DFT results

r2SCAN meta-GGA gives Ga vacancy (V_Ga) near the heterojunction of pseudomorphic Al0.25Ga0.75N with GaN(0001) (1.0 Å into the Al0.25Ga0.75N from interface 2, the N face, (000-1), of GaN against Al0.25Ga0.75N, at a site bonded to 4 N) (remark: one site in one model; one charge is only metastable; a broken-symmetry spin state; the same calculation in HSE06 missed its lab check) a (+1/0) charge transition level above the VBM of GaN of -0.01 eV.
r2SCAN meta-GGA predicts that the nitrogen-vacancy–hydrogen complex near the interface of SiO2-capped polar GaN (3.9 Å into the GaN from interface 1, the Ga face, (0001), of GaN against SiO2) (remark: one site in one model; a metastable level in HSE06; the same calculation in HSE06 missed its lab check) has a (+1/0) charge transition level above the VBM of GaN of 1.37 eV.